First-principles data

Calculations on CsHI2 (space group I4/mcm) (-1.5% uniaxial strain along [100]) with SevenNet-0 (machine-learned potential) yield a cell volume per atom of 45.9 Å³ per atom. With PET-OMat-S (machine-learned potential), we obtain for Mn2PbF6 (space group P-31m) (remark: without LO-TO splitting) a highest Γ-point phonon frequency of 399 cm-1.